First-principles data

[HSE06 on r2SCAN geometries] a-InGaZnO4 (cooling rate 3 K/ps), O atom (bonded to 2 In and 1 Ga at 1.81 to 2.12 Å), defect-free, quenched sample 1 (remark: such values missed their lab check; a learned potential made the glass): NQCC C_Q for ¹⁷O = 5.16 MHz